Computed values

We ran PBEsol on Al2O3: α-Al2O3 with 2 N added and 1 O removed, in charge state −2, structure 751420 and found that its relative energy (starting structure = 0) is 0.19 eV.
We ran DFT-r2SCAN on BaPt (space group P63/mmc) and found that its ρ_calc is 9.06 g cm⁻³, its cohesive energy (E_coh) is 4.74 eV per atom and its electronic density of states at the Fermi level N(EF) is 0.25 per eV per atom.
We ran r2SCAN+rVV10 on the (101) surface of CaPdH2 (space group P4/mmm) and found that its work function Φ is 3.12 eV.
When the (001) surface plane of AuThAs (space group P4/nmm) is calculated with r2SCAN+rVV10, the surface energy is 1.00 J m⁻².